Within ωB97M-V//ωB97X-D3(BJ), the gas-phase dissociation Zn(OtBu)⁻ → Zn + OtBu⁻ (remark: not checked against measurements) is found to have an E_diss at 0 K of 1.15 eV.